Computed values

[PBEsol] Cs2PbBrI3 [Immm], (010) facet, 9.3 Å film: EA = 3.22 eV
[r2SCAN+SOC] AgNO3 [P21212], (001) facet, 20.4 Å film: EA = 4.26 eV
[r2SCAN] Au2ZnAt4 [I-42m], (101) facet, 11.4 Å film: EA = 3.93 eV
[HSE06] KBr3 [R-3m], (10-10) facet, 10.7 Å film: EA = 3.84 eV
[r2SCAN] CsPdCl3 [Ibam], (010) facet, 13.6 Å film: EA = 3.96 eV
[HSE06] Ba2TaN3 [C2/c], (001) surface, 19.7 Å film: EA = 1.26 eV
[rVV10] ZnAs2F12 [P-1], sheet, 1 layer: EA = 6.77 eV
[r2SCAN+rVV10] rutile (TiO2), (001) facet, 7.4 Å film: EA = 4.09 eV; vs observed: TiO2 (rutile, P42/mnm): electron affinity 4 eV (single crystal, vacuum-reduced n-type, derived using Au work function 4.9 eV, Au Schottky barrier height)
[r2SCAN] HgGeS [P3m1], (11-20) facet, 5.3 Å film: EA = 4.22 eV
[HSE06] Cd2HgTe3 [Imm2], (010) facet, 6.9 Å film: EA = 3.62 eV
[PBEsol] CdSbO2Cl [P21/m], (010) facet, 12.0 Å film: EA = 3.49 eV
[r2SCAN] TlTaSe3 [Pnma], (001) facet, 7.4 Å film: EA = 4.68 eV
[PBEsol] BaZnCl4 [Pbcn], (001) facet, 3.4 Å film: EA = 2.63 eV
[HISS] ordered LaAs0.5Sb0.5 [P63/mmc], (11-20) facet, 11.0 Å film (remark: doubtful: this k-mesh is coarse for a metal): EA = 3.55 eV
[HSE06] CsRbHOCl [Cm], (010) facet, 10.8 Å film: EA = 1.66 eV
[rVV10] SnZnS2 [P63mc], 2D slab, 1 layer (remark: doubtful): EA = 3.30 eV
[r2SCAN+D3(BJ)-ATM] ScOBr [Pmmn], 2D slab, 3 layers: EA = 3.87 eV
[HSE06+D3(BJ)] V2O5 [P21/c], 2D slab, 1 layer: EA = 5.97 eV; vs observed: V2O5 (Pmmn): electron affinity 6.46 eV
[HSE06] MgVN2 [R-3m], (11-20) facet, 4.3 Å film (remark: doubtful: this k-mesh is coarse for a metal): EA = 3.28 eV
[r2SCAN] InAl3BAs5 [R3m], (11-20) facet, 5.9 Å film: EA = 4.55 eV
[HSE12s] CsCu2Cl2I [P21/m], (100) facet, 14.1 Å film: EA = 1.95 eV
[r2SCAN+SOC] Sr2OsH6 [Fm-3m], (110) facet, 8.0 Å film: EA = 1.95 eV
[PBEsol] GaAlS3, neutral S vacancy defect (next to 3 Al and 1 Ga) in a sheet, 20-atom cell (remark: doubtful): EA = 3.98 eV
[mBEEF] Sr3Si2As4 [C2/c], (001) facet, 6.2 Å film: EA = 2.85 eV